Simulation summary

With DFT-PBEsol, we obtain for ScAl₆GaN₈ (space group P3m1) a median energy of the optical transitions of 7.765 eV.